{"formula": "Al1 O4 W1", "sg": "No. 8", "lab value": "Al1 O4 W1 (C2/m): density = 7.69 g/cm³ (single crystal)", "xc": "r²SCAN", "density [g/cc]": 7.477, "average nearest-neighbor distance [Å]": 1.911, "a [Å]": 13.01, "b lattice parameter [Å]": 5.770, "unit-cell parameter c [Å]": 9.186, "lattice angle β of the conventional cell [degrees]": 134.9}